{"compound": "monoclinic Ni₄PtFe₂", "space_group": "Cm", "method": "EAM (force field)", "mean atomic volume [Å³/atom]": 11.3}
{"compound": "tetragonal In₂ZnLaMg", "space_group": "I4̄m2", "method": "PET-OMat-S (machine-learned potential)", "mean atomic volume [Å³/atom]": 25.2}
{"compound": "trigonal AlAsSiS", "space_group": "P3m1", "method": "rVV10", "mean atomic volume [Å³/atom]": 23.1}
{"compound": "Ag7Au", "space_group": "P-1", "method": "PET-OMat-S (machine-learned potential)", "mean atomic volume [Å³/atom]": 17.8}